Computed values

According to DFT (PBEsol), BaPbTe2 [R-3m] (remark: without LO-TO splitting) has a highest-frequency Γ mode without LO–TO splitting of 103 cm^-1.
At the DFT-LDA level, PbP2Te4 [R-3m] shows a lowest zone-centre optic mode frequency (negative when imaginary) of 47.07 cm^-1.
According to DFT (r2SCAN), Na4Be4AsP3 [I4mm] (at 3 GPa) has a unit cell dimension a of 5.292 Å, a c-axis length of 13.11 Å, a density ρ of 2.677 g/cm^3, an average nearest-neighbor distance ⟨d_NN⟩ of 2.442 Å, a distance from arsenic to the closest atom in its first coordination shell of 2.323 Å and a longest As bond length in the first coordination shell of 2.323 Å.
At the hybrid DFT (HSE06) level, NiSnTe2 [R-3m] (remark: doubtful: it includes the strain energy of another functional's geometry) shows an E_f of -0.12 eV per atom.
At the DFT (PBEsol) level, BaCu3Si [R3m] shows an E_f of -0.10 eV per atom.
At the SevenNet-l3i5 (machine-learned potential) level, Fe4Ga3Ge [P4/mmm] (remark: without LO-TO splitting) shows a highest-frequency Γ mode without LO–TO splitting of 289 cm^-1.
At the DFT (PBEsol) level, GaB2 [P6/mmm] shows a lowest zone-centre optic mode frequency (negative when imaginary) of 111.3 cm^-1.
According to HISS, Au5Sn [R32] has an electronic density of states near the Fermi level (within about 0.2 eV) of 0.202 states/eV per atom.